- elementary step SiHN(C(CH3)(NCH(CH3)2))(CH(CH3)2)* → SiH* + iPr-AMD* over Cu(111), iPr-amd: N,N'-diisopropylacetamidinate: RPBE//rev-vdW-DF2 reaction barrier measured from the adsorbed reactant 1.02 eV